DFT results

[r²SCAN ΔSCF on r²SCAN+rVV10 geometries] clean (100)-oriented TiN surface, C atom (bonded to 3 H and N; one of 8 alike) of intact adsorbed Sn(NMe2)4, surface concentration Γ = 0.86 nm⁻² (remark: not checked against measurements; at best metastable, as a reacted form is lower; the hole is probably overscreened in this small cell): C 1s BE shift vs. C bonded to 3 H and N in Sn(NMe2)4(g) (WF of adsorbate-free surface added) = -1.52 eV, final-state (screening) part of the C 1s shift (relative to C bonded to 3 H and N in gaseous Sn(NMe2)4, after adding the adsorbate-free surface's work function) = -2.18 eV
[r²SCAN ΔSCF on r²SCAN+rVV10 geometries] a-HfO₂ with OH coverage of 6.7 nm⁻², C atom (in C5H9O2; bonded to 3 H and C; one of 3 alike) of reacted tBuCOOH (split into C5H9O2 (on Hf) and H (on O)), surface concentration Γ = 0.84 nm⁻² (remark: not checked against measurements; one small patch, and a learned potential made the glass; other products may be lower): core-level C 1s binding-energy shift (relative to C bonded to 3 H and C in gaseous tBuCOOH, a mean over 3 such atoms) = -0.70 eV, initial-state part of the C 1s shift (relative to C bonded to 3 H and C in gaseous tBuCOOH, a mean over 3 such atoms) = 0.13 eV, final-state (screening) part of the C 1s shift (relative to C bonded to 3 H and C in gaseous tBuCOOH, a mean over 3 such atoms) = -0.83 eV